| formula | symmetry | theory | result |
|---|---|---|---|
| InPt₂SrZn | I4̄m2, tetragonal | r²SCAN | ρλ figure of merit along the worst transport axis 13.9 ×10⁻¹⁶ Ω m² |
| NiPSe₄ | C2/m, monoclinic | r2SCAN+rVV10 | ρλ figure of merit along the worst transport axis 41.6 ×10⁻¹⁶ Ω m² |
| La3Rh2Cu4 | C2/m | r²SCAN | ρλ figure of merit along the worst transport axis 34.3 ×10⁻¹⁶ Ω m² |
| Co₂Rh | C2/m, monoclinic | r²SCAN | ρλ figure of merit along the worst transport axis 12.0 ×10⁻¹⁶ Ω m²; transport spin polarization 46 % |
| Al₃Nb₂Ti₃ | Immm, orthorhombic | r²SCAN | ρλ figure of merit along the worst transport axis 24.6 ×10⁻¹⁶ Ω m² |
| Ga₂MnZn₆ | C2/m, monoclinic | r²SCAN | ρλ figure of merit along the worst transport axis 18.0 ×10⁻¹⁶ Ω m² |
| Ni5Pt6Zn | Cmmm | r²SCAN | ρλ figure of merit along the worst transport axis 10.8 ×10⁻¹⁶ Ω m²; transport spin polarization 53 % |
| Mn₂Ni | I4₁/amd, tetragonal | r²SCAN | ρλ figure of merit along the worst transport axis 47.5 ×10⁻¹⁶ Ω m² |